formula  space group  system  functional  remark  result
bixbyite-phase Y2O3 (111) surface after fluorination (3.1 × 10¹⁴ bridging F atoms/cm²)  -  O atom (in C5H7O2; bonded to C, and to Y of the surface) of reacted acetylacetone (enol) (split into C5H7O2 (on Y) and H (on O)), 0.52 nm⁻² coverage  r2SCAN+rVV10  other products may be lower  bond length d(O-C) 1.26 Å; bond length between adsorbate O and surface Y 2.30 Å; z − z(top heavy atom of the adsorbate-free surface) 0.9 Å
AlN  -  C–Ga complex (CN–GaAl), charge -1, atom: C with 3 Al at 1.89 Å and 1 Ga at 1.92 Å, part of the defect  r2SCAN ΔSCF  such values missed their lab check  C 1s binding energy minus that of carbon substituting for nitrogen in charge state -1 0.31 eV; initial-state term of ΔE_B(C 1s) (reference: C on the N site, defect charge -1) 0.37 eV; core-hole screening contribution to the C 1s binding-energy shift with respect to substitutional C_N with charge -1 -0.06 eV
SiO2(101) (α-cristobalite, 4.9 single silanols/nm²)  -  band of the antisymmetric N-C stretch of CH3 bonded to N (mixed with the rock of CH3 bonded to N; 2 modes per cell) at the reacting site after the step O-SiMe3* + Sn(NMe2)4 → O-Sn(NMe2)3* + SiMe3(NMe2) (earlier: SiMe3(NMe2) binds at O-H and loses NMe2 as HNMe2), cell covering 1.6 square nanometres  r2SCAN+rVV10  such values missed their lab check in r2SCAN+rVV10; the product may have lower forms  min. harmonic freq. in the band 1177 cm-1; harmonic wave number of the uppermost mode in the band 1186 cm-1; harmonic frequency (E ⊥ surface) 1184 cm-1; harmonic vibrational wavenumber for polarisation in the surface plane 1178 cm-1
vacant O site near the interface of the HfO2/SiO2 stack on the (110) face of Si  -  0.4 Å into the amorphous SiO2 from interface 3, the second interface of SiO2 with HfO2, total charge 0, reaction: Si-Si + H2 → Si-H + H-Si  r2SCAN+rVV10  one path at one site in one model; not checked against measurements  reverse energy barrier 2.40 eV
In2O3 in the amorphous phase  -  O atom (neighbours In at 2.05 Å (which has 6 O), In at 2.14 Å (6 O), In at 2.24 Å (7 O), In at 2.57 Å (6 O)), quenched sample no. 6, free of defects  r²SCAN  not checked against measurements; a learned potential made the glass  ΔE_B(O 1s, initial state) with respect to the pristine-film O average -0.41 eV
otherwise H-covered 3C-SiC(001)-2×1  -  reaction SiF4(g) → SiF3* + F* (dissociative adsorption) at the two atoms of one dimer (bare Si and bare Si), 1.52 nm² cell  r2SCAN+rVV10  -  d(Si–Si) at the TS (bond formed) 3.15 Å; d(F–Si) at the TS (bond formed) 2.02 Å; TS bond length of the Si–F bond that is cleaved 1.66 Å; lower bound on ν‡ (imaginary mode, absolute value) 101 cm-1
the reaction SiH3CH3* → CH3* + SiH3* on Si-terminated tetragonal MoSi2(112) precovered with 6.5 CH3 per nm²  -  1.24 nm² cell  r2SCAN+rVV10//rev-vdW-DF2  not checked against measurements; the surface itself rearranges; the layer rearranges into a lower form than its reference; the layer rearranges into a higher form than its reference, and a lower one may exist; the layer has a lower arrangement that the search missed; may include a further rebuilding of the surface  reaction energy E_rxn, non-interacting separate adsorbates 0.68 eV
cubic C  Fd-3m  Sn-vacancy complex (SnC–VC), charge -1, spin 1/2, about C2h symmetry, nucleus: C with 4 C at 1.52 to 1.56 Å, 1.52 Å from the atom with the most spin, mean of 4 alike  r2SCAN on HSE06 geometries  in a test radical the isotropic part was over 25% off the all-electron value  isotropic ¹³C hyperfine coupling constant -7.80 MHz; dipolar part of the ¹³C hyperfine interaction, (A∥ − A_iso)/2 1.40 MHz
cubic W  Pm-3n  Nb diffusion by exchange with a vacancy, on the W sublattice, in a pair with one W vacancy  PBEsol on r2SCAN geometries  the same calculation in r2SCAN missed its lab check on differences between solutes  Q with thermal equilibrium vacancies 6.66 eV; extrinsic diffusion activation energy (fixed vacancy concentration) 2.91 eV
the aqueous cleavage of the Si-O bond of Si(CH3)2(OH)-OH (a cluster model of a low-k organosilicate) by OH⁻  -  3 further explicit waters, etchant at 1 mol/L, associative path  PBE0-D3(BJ)/SMD//B3LYP-D4  this method missed its lab check  ΔG‡ at 25 °C (maximum rise in G from the reactants or any prior minimum) 67.9 kJ/mol; log₁₀(k_TST/s⁻¹) per bond (25 °C, [etchant] = 1 M) 0.9
Si–Si scission by aqueous HF/H3O⁺ in Si(SiH3)2F-SiH3 (Si cluster model)  -  associative reaction path, 1 M etchant as a preformed complex, 3 added explicit waters  LC-ωPBE-D3(BJ)/SMD//B3LYP-D4  this method missed its lab check  G(reactant complex) − G(separated reactants) at 25 °C 33.1 kJ/mol; ΔG_IM relative to the sum of the isolated reactants (adduct intermediate, T = 25 °C) 58.0 kJ/mol; relative Gibbs energy of TS2 at 25 °C (Si-Si bond cleavage and 3 H transfers, separated reactants = 0) 147.9 kJ/mol; relative free energy of the product complex (PC) at 25 °C, with the sum of the isolated reactants set to zero -61.5 kJ/mol
surface-hydroxylated m-ZrO2(-111) (4.5 OH_br/nm²)  -  surface Zr atom (bonded to 6 O, and to Cl of the adsorbate; 1.7 Å below the adsorbate-free surface's top heavy atom; one of 2 alike) beside intact adsorbed Si(nPr)Cl3, 0.75 nm⁻² coverage  r2SCAN ΔSCF on r2SCAN+rVV10 geometries  its lab check passed, but had no case like this; partly dissociated, with a bond stretched by over 18%; at best metastable, as a reacted form is lower; a bond of the surface opens; less sure for a transition metal in a compound  Zr 3d5/2 core-level shift with respect to the substrate line 0.21 eV; ΔBE_initial(Zr 3d5/2) vs. substrate peak 0.20 eV; ΔBE_final(Zr 3d5/2) vs. substrate peak 0.01 eV
reaction SiCl* + H* → HCl* + Si* on Si-terminated tetragonal WSi2(112) precovered with 14.5 O per nm²  -  1.24 nm² of surface per periodic cell  harmonic transition-state theory on RPBE//rev-vdW-DF2  the surface itself rearranges; the layer rearranges into a higher form than its reference, and a lower one may exist; the layer rearranges into a lower form than its reference; the layer has a lower arrangement that the search missed; the barrier may be too high, as the path starts above the reactants' lowest state; may include a further rebuilding of the surface; may be too fast, as any rise to the separated fragments isn't counted  common logarithm of the rate constant of the forward reaction in s⁻¹ per site, at 200 °C and unit coverages -13.7; common logarithm of the rate constant of the forward reaction in s⁻¹ per site, at 300 °C and unit coverages -9.0; common logarithm of the rate constant of the forward reaction in s⁻¹ per site, at 400 °C and unit coverages -5.7
HCOOH(a) → CHOH(a) + O(a) on Ru(0001) precovered with 1.3 2,4-dimethylpentadienyl/nm²  -  1.59 nm² cell, dmpd: 2,4-dimethylpentadienyl  r2SCAN+rVV10//rev-vdW-DF2  the same calculation in rev-vdW-DF2 missed its lab check on clean surfaces' barriers; the clean surface's cell may differ in width  difference in gas-referenced transition-state energy between the covered and clean surfaces (covered − clean) 0.18 eV
iPrOH adsorbed on Ge(100)-(2×1), with one OH and one H on each dimer, and every OH on the same side of the row  -  adsorbed as the whole molecule, 0.78 per square nanometre  HSE06-D3//r2SCAN+rVV10  not checked against measurements  energy of adsorption, negative when adsorption is favorable -0.85 eV
free-standing HfO2 slab (parent phase: monoclinic P21/c, orientation: (-111), cation layers: 6)  -  2 × H2O on each surface, 2 La replacing Hf with 1 O vacancy per 44 Å², dopants in cation layer 1  one-shot HSE06 on r2SCAN+rVV10 orbitals and geometries  the same calculation in r2SCAN+rVV10 missed its lab check; includes a lasting rearrangement of the host  segregation energy E_seg relative to the centre of the film (negative if favourable) -1.250 eV per La
hexagonal MoC  P-6m2  Bi replacing C (BiC), chemical potentials bounded by the elemental phases or spontaneous vacancy formation, competing compounds not considered  RPBE on r2SCAN geometries  not checked against measurements  dissolution energy of Bi from bulk Bi (Mo-rich) 9.45 eV; dissolution energy of Bi from bulk Bi (C-rich) 9.82 eV
baddeleyite-type HfO2  -  C–Sn complex (CO–SnHf), charge -1, spin 1/2, on the O site with 4 Hf at a mean 2.20 Å, about C1 symmetry, nucleus: Sn with 5 O at 2.05 to 2.34 Å and 1 C at 2.06 Å, part of the defect, 2.06 Å from the atom with the most spin  r2SCAN on HSE06 geometries  this charge is never the stable one; the isotropic part lacks core polarization  isotropic ¹¹⁹Sn hyperfine coupling constant A_iso 606 MHz; anisotropic part (A∥ − a)/2 of the ¹¹⁹Sn hyperfine interaction -8.69 MHz
Si  -  N–Sn complex (NSi–SnSi), spin magnetic moments of 1 and 0 μB in charge states 0 and -1, respectively  DD-r2SCAN  such values missed their lab check  FWHM at 0 K of the luminescence from hole capture by a centre of charge -1 0.18 eV
Rh(111) surface carrying 8.0 adsorbed iodine atoms per nm², with no termination before adsorption  -  simulation cell with a 0.75 nm² cross-section parallel to the surface  r2SCAN+rVV10  from a provisional projection; r2SCAN+rVV10's magnetism here may be an artefact  average I–Rh ICOHP of added I bonded to 1 Rh -1.77 eV; avg. I-Rh bond order from ICOBI, added I on 1 Rh 0.34
gaseous OsBr2  -  name: osmium dibromide  binary-encounter-Bethe (BEB) theory on G0W0 levels//ωB97X-D3(BJ)  not checked against measurements  total electron-impact ionization cross section at 10 eV 0.115 Å²; total electron-impact ionization cross section at 12 eV 0.902 Å²; total electron-impact ionization cross section at 15 eV 3.42 Å²; total electron-impact ionization cross section at 20 eV 7.11 Å²; total electron-impact ionization cross section at 30 eV 11.4 Å²; total electron-impact ionization cross section at 50 eV 14.2 Å²
Nb7B4C4  Immm  r2SCAN structure, axes a < b < c  r2SCAN + spin-orbit coupling  -  ballistic conductance per unit area across the (111) plane 0.425 ×10¹⁵ S/m²
hexagonal Ti3SiC2  P6_3/mmc  Na in an interstitial position (Na_i)  r²SCAN  not checked against measurements; it pushes an atom of Si off its site  E_sol(Na) vs. bulk Na 3.69 eV
reaction Al(CH3)(Cp)* → Al(Cp)* + CH3* on Al/Cu-terminated θ-CuAl2(101)  -  -  r2SCAN+rVV10//rev-vdW-DF2  the same calculation in rev-vdW-DF2 missed its lab check  activation energy from the adsorbed reactant 0.56 eV
initially clean Al(111) surface with F at a coverage of 1.2 × 10¹⁴ cm⁻²  -  recoil ejection of F from the surface, single trajectory, topmost F bonded to 1 surface Al atom and given 6.61 eV of kinetic energy along the outward normal, 0.83 nm² supercell, T = 0 K  r2SCAN molecular dynamics  the fragment may still share charge with the slab where its flight was stopped  net potential-energy increase ΔE_p after 6.83 fs 1.32 eV; net potential-energy increase ΔE_p after 14.77 fs 2.67 eV; net potential-energy increase ΔE_p after 22.49 fs 3.44 eV; net potential-energy increase ΔE_p after 33.21 fs 4.06 eV; net potential-energy increase ΔE_p after 45.52 fs 4.45 eV; net potential-energy increase ΔE_p after 56.68 fs 4.71 eV
β-Si3N4(0001) with surface densities of 6.0 nm⁻² OH and 6.0 nm⁻² NH, following replacement of 4.0 nm⁻² OH with Br  -  reaction OH(surface) + 1/2 Br2(g) → Br(surface) + 1/2 O2(g) + 1/2 H2(g), simulation cell with a 1.50 nm² cross-section parallel to the surface  RPBE//r2SCAN+rVV10  not checked against measurements; the starting surface has a lower form  mean reaction energy between zero coverage and this coverage 2.24 eV
cubic RuAl  Pm-3m  Os replacing Al (OsAl)  PBEsol on r2SCAN geometries  not checked against measurements  defect formation energy of dissolved Os, chemical potentials fixed by bulk Os and bulk Al 2.11 eV
rhombohedral ZnInGaO4  R3m  Ir replacing In (IrIn), ordered structure, neutral charge state, defect concentration 1×10²⁰ cm⁻³  r2SCAN + T-matrix and Boltzmann transport  this method missed its lab check; the real, disordered material conducts heat much less well  mean phonon relaxation rate due to defect scattering at 0.5 THz 0.010 ns⁻¹; mean phonon relaxation rate due to defect scattering at 1 THz 0.15 ns⁻¹; mean phonon relaxation rate due to defect scattering at 1.5 THz 0.61 ns⁻¹; mean phonon relaxation rate due to defect scattering at 2 THz 1.3 ns⁻¹; mean phonon relaxation rate due to defect scattering at 3 THz 29 ns⁻¹; mean phonon relaxation rate due to defect scattering at 4 THz 20 ns⁻¹
Mo(110), with half a layer of O in threefold hollows (2×1)  -  band of the up-and-down vibration of H bonded to three Mo (mixed with the in-plane vibration of H bonded to three Mo; one mode per cell) at the reacting site after the step H2S → SH* + H* (H2S dissociates at a bond to H), 1.1 nm² cell  rev-vdW-DF2  such values missed their lab check in r2SCAN+rVV10; the product may have lower forms  ν̃_harm 1324 cm-1
reaction Ru(Me-amd)2(CO)2(g) + 6 AlH3(N(CH3)3)(g) → RuAl6(s) + 6 N(CH3)3(g) + 4 HCN(g) + 2 CO(g) + 8 H2(g) + 4 CH4(g)  -  Me-amd: N,N'-dimethylacetamidinate  r2SCAN+rVV10//rev-vdW-DF2  this method missed its lab check, putting depositions too far uphill  electronic reaction energy ΔE_r 3.38 eV; free energy change of the reaction at 200 °C, 1 bar of each gas -8.26 eV; free energy change of the reaction at 300 °C, 1 bar of each gas -10.48 eV; free energy change of the reaction at 400 °C, 1 bar of each gas -12.70 eV
Cu(110) (clean surface)  -  ordered monolayer of the phosphonic acid C10H6F17O3P (R-PO(OH)2 → RPO3H* + ½ H2, R = 1H,1H,2H,2H-perfluorodecyl), areal density 2.79 nm⁻², 1-molecule supercell  r2SCAN+rVV10 on rev-vdW-DF2 geometries  this kind of calculation missed its lab check; such changes were mostly too negative; a thicker slab binds a little more weakly  ΔΦ 0.12 eV
SiO2 on strain-relaxed Si0.25Ge0.75(001)  -  O atom (bonded to 2 Si at 1.62 to 1.67 Å with an angle of 119°; 3.1 Å from the defect's centre; 0.4 Å into the amorphous SiO2 from the interface) at a Ge dangling bond (backed by two Si and one Ge) (charge 0; spin moment 1 μB; 1.4 Å into the Si0.25Ge0.75 from the interface) in a stack  PBEsol ΔSCF on HSE06 geometries  atoms' shifts narrowly missed their lab check; one small model of the interface; the alloy is an ordered stand-in  initial-state (IS) core-level shift ΔE_IS of O 1s, with the mean binding energy inside the defect-free amorphous SiO2 taken as zero -0.16 eV; final-state contribution to the O 1s core-level shift relative to the mean line inside defect-free amorphous SiO2 -1.21 eV